Calculated properties

Crystal  System  Theory  Remark  Oxygen K-edge absorption threshold shift ΔE relative to the same atom in the absence of the defect [eV]  O K-edge NEXAFS centroid shift referenced to the same atom without the defect [eV]
amorphous InGaZnO4 of low density (4.75 g/cm³)  O atom (of a hydroxyl; neighbours Ga at 1.97 Å (which has 4 O), In at 2.24 Å (5 O), Zn at 2.31 Å (5 O); H at 0.966 Å; 0.97 Å from the defect) at interstitial H (charge +1; as a hydroxyl; nearest metals Ga at 2.4 Å, In at 2.6 Å, Zn at 2.8 Å, Ga at 3.2 Å and Zn at 3.3 Å)  r²SCAN with a full core hole  such values missed their lab check; a learned potential made the glass  1.10  0.52